Computed values

- aqueous half-reaction [FeF(H2O)5]²⁺ + e⁻ ⇌ [FeF(H2O)5]⁺: LC-ωPBE-D3(BJ)/SMD//B3LYP-D4 with no outer waters and a literature proton hydration energy (remark: the same calculation in ωB97M-V/SMD missed its lab check; the method's mean absolute error on like measurements is 0.44 V) standard reduction potential on the SHE scale 1.36 V
- aqueous half-reaction [MoO3Cl2(H2O)]²⁻ + H⁺ + e⁻ ⇌ [MoO2Cl2(OH)]²⁻ + H2O: ωB97M-V/SMD//B3LYP-D4 with no outer waters (remark: this method missed its lab check; the method's mean absolute error on like measurements is 0.49 V) standard reduction potential on the SHE scale 0.26 V
- half-reaction [SnCl3(H2O)3]⁺(aq) + 2 e⁻ → [SnCl3]⁻(aq) + 3 H2O: PBE0-D3(BJ)/SMD//B3LYP-D4 with no outer waters and a literature proton hydration energy (remark: the same calculation in ωB97M-V/SMD missed its lab check; the method's mean absolute error on like measurements is 0.38 V) standard reduction potential on the SHE scale 0.65 V
- aqueous half-reaction [MoOF4(H2O)] + e⁻ ⇌ [MoOF4(H2O)]⁻: ωB97M-V/SMD//B3LYP-D4 with 12 explicit outer waters (remark: the method's mean absolute error on like measurements is 0.19 V) standard reduction potential on the SHE scale 1.39 V
- aqueous half-reaction [Fe(C5H7O2)(H2O)4]²⁺ + e⁻ ⇌ [Fe(C5H7O2)(H2O)4]⁺, ligand, in any protonation state: acetylacetonate: PBE0-D3(BJ)/SMD//B3LYP-D4 with no outer waters and a literature proton hydration energy (remark: the same calculation in ωB97M-V/SMD missed its lab check; the method's mean absolute error on like measurements is 0.38 V) standard reduction potential on the SHE scale 0.94 V
- half-cell reaction [SnCl(OH)4(H2O)]⁻ + 2 H⁺ + 2 e⁻ ⇌ [SnCl(OH)2]⁻ + 3 H2O (aqueous): ωB97M-V/SMD//B3LYP-D4 with 12 explicit outer waters plus a DLPNO-CCSD(T) correction found without them (remark: the method's mean absolute error on like measurements is 0.09 V) standard reduction potential on the SHE scale 0.07 V
- half-reaction [AuCl(OH)(H2O)2]⁺(aq) + 2 e⁻ → [AuCl(OH)]⁻(aq) + 2 H2O: LC-ωPBE-D3(BJ)/SMD//B3LYP-D4 with no outer waters and a literature proton hydration energy (remark: the same calculation in ωB97M-V/SMD missed its lab check; the method's mean absolute error on like measurements is 0.44 V) standard reduction potential on the SHE scale 1.33 V
- half-cell reaction [SnF2(OH)3(H2O)]⁻ + 2 H⁺ + 2 e⁻ ⇌ [SnF2(OH)]⁻ + 3 H2O (aqueous): DLPNO-CCSD(T)/CBS//B3LYP-D4 plus ωB97M-V/SMD solvation with no outer waters (remark: the same calculation in ωB97M-V/SMD missed its lab check; the method's mean absolute error on like measurements is 0.29 V) standard reduction potential on the SHE scale 0.27 V
- the aqueous half-reaction [Ti(OH)3(H2O)3]⁺ + e⁻ ⇌ [Ti(OH)3(H2O)3]: PBE0-D3(BJ)/SMD//B3LYP-D4 with no outer waters and a literature proton hydration energy (remark: the same calculation in ωB97M-V/SMD missed its lab check; the method's mean absolute error on like measurements is 0.38 V) standard reduction potential on the SHE scale -0.80 V
- aqueous half-reaction [Ru(OH)3(H2O)3] + H⁺ + e⁻ ⇌ [Ru(OH)2(H2O)4]: ωB97M-V/C-PCM//B3LYP-D4 with no outer waters (remark: the same calculation in ωB97M-V/SMD missed its lab check) standard reduction potential on the SHE scale -0.16 V
- the aqueous half-reaction [Pd(OH)6]²⁻ + 2 H⁺ + 2 e⁻ ⇌ [Pd(OH)4]²⁻ + 2 H2O: ωB97M-V/SMD//B3LYP-D4 with no outer waters (remark: this method missed its lab check; the method's mean absolute error on like measurements is 0.49 V) standard reduction potential on the SHE scale 1.42 V
- aqueous half-reaction [Ru(NH3)(H2O)5]⁴⁺ + e⁻ ⇌ [Ru(NH3)(H2O)5]³⁺: PBE0-D3(BJ)/SMD//B3LYP-D4 with 12 explicit outer waters (remark: the method's mean absolute error on like measurements is 0.19 V) standard reduction potential on the SHE scale 1.84 V
- aqueous half-reaction [Ti(H2O)7]⁴⁺ + e⁻ ⇌ [Ti(H2O)6]³⁺ + H2O: PBE0-D3(BJ)/SMD//B3LYP-D4 with no outer waters and a literature proton hydration energy (remark: the same calculation in ωB97M-V/SMD missed its lab check; the method's mean absolute error on like measurements is 0.38 V) standard reduction potential on the SHE scale 2.29 V
- half-cell reaction [PtCl2(OH)3(H2O)]⁻ + 2 H⁺ + 2 e⁻ ⇌ [PtCl2(OH)(H2O)]⁻ + 2 H2O (aqueous): ωB97M-V/SMD//B3LYP-D4 with 12 explicit outer waters plus a DLPNO-CCSD(T) correction found without them (remark: the method's mean absolute error on like measurements is 0.09 V) standard reduction potential on the SHE scale 1.02 V
- aqueous half-reaction [Ir(NH3)3(H2O)3]⁴⁺ + e⁻ ⇌ [Ir(NH3)3(H2O)3]³⁺: r²SCAN-D4/SMD//B3LYP-D4 with no outer waters and a literature proton hydration energy (remark: the same calculation in ωB97M-V/SMD missed its lab check; the method's mean absolute error on like measurements is 0.26 V) standard reduction potential on the SHE scale 2.66 V
- aqueous half-reaction [NiCl3(H2O)3] + e⁻ ⇌ [NiCl3(H2O)3]⁻: ωB97M-V/SMD//B3LYP-D4 with no outer waters and a literature proton hydration energy (remark: this method missed its lab check; the method's mean absolute error on like measurements is 0.49 V; spin-contaminated) standard reduction potential on the SHE scale 2.29 V
- aqueous half-reaction [Pt(OH)3(H2O)3]⁺ + 2 H⁺ + 2 e⁻ ⇌ [Pt(OH)(H2O)3]⁺ + 2 H2O: ωB97M-V/SMD//B3LYP-D4 with 12 explicit outer waters (remark: the method's mean absolute error on like measurements is 0.19 V) standard reduction potential on the SHE scale 0.95 V
- aqueous half-reaction [Fe(CH3N5)(OH)(H2O)4]²⁺ + e⁻ ⇌ [Fe(CH2N5)(H2O)5]⁺, ligand, in any protonation state: 5-aminotetrazolate: ωB97M-V/SMD//B3LYP-D4 with no outer waters and a literature proton hydration energy (remark: this method missed its lab check; the method's mean absolute error on like measurements is 0.49 V) standard reduction potential on the SHE scale 1.17 V
- aqueous half-reaction [Cu(C2H7NO)(H2O)4]²⁺ + e⁻ ⇌ [Cu(C2H7NO)(H2O)2]⁺ + 2 H2O, ligand, in any protonation state: ethanolamine: PBE0-D3(BJ)/SMD//B3LYP-D4 with no outer waters and a literature proton hydration energy (remark: the same calculation in ωB97M-V/SMD missed its lab check; the method's mean absolute error on like measurements is 0.38 V) standard reduction potential on the SHE scale 0.36 V
- aqueous half-reaction [Co(OH)(H2O)5]²⁺ + e⁻ ⇌ [Co(OH)(H2O)5]⁺: LC-ωPBE-D3(BJ)/SMD//B3LYP-D4 with no outer waters and a literature proton hydration energy (remark: the same calculation in ωB97M-V/SMD missed its lab check; the method's mean absolute error on like measurements is 0.44 V) standard reduction potential on the SHE scale 1.82 V
- the aqueous half-reaction [MoO3F2(H2O)]²⁻ + H⁺ + e⁻ ⇌ [MoOF2(OH)3]²⁻: PBE0-D3(BJ)/SMD//B3LYP-D4 with 12 explicit outer waters (remark: the method's mean absolute error on like measurements is 0.19 V) standard reduction potential on the SHE scale 0.01 V
- aqueous half-reaction [Fe(OH)(H2O)5]²⁺ + e⁻ ⇌ [Fe(OH)(H2O)5]⁺: ωB97M-V/SMD//B3LYP-D4 with no outer waters and a literature proton hydration energy (remark: this method missed its lab check; the method's mean absolute error on like measurements is 0.49 V) standard reduction potential on the SHE scale 1.06 V
- aqueous half-reaction [CeCl(H2O)7]³⁺ + e⁻ ⇌ [CeCl(H2O)7]²⁺: ωB97M-V/C-PCM//B3LYP-D4 with no outer waters and a literature proton hydration energy (remark: the same calculation in ωB97M-V/SMD missed its lab check) standard reduction potential on the SHE scale 3.26 V
- aqueous half-reaction [WO(OH)4(H2O)]⁻ + H⁺ + e⁻ ⇌ [W(OH)5(H2O)]⁻: PBE0-D3(BJ)/SMD//B3LYP-D4 with 12 explicit outer waters (remark: the method's mean absolute error on like measurements is 0.19 V) standard reduction potential on the SHE scale -0.97 V